formula  space group  case  method  vacuum work function [eV]  observed
WC-type niobium nitride  P-6m2  (11-20) surface, film thickness 4.4 Å  PBEsol  3.86  NbN (phase not stated): work function = 3.92 eV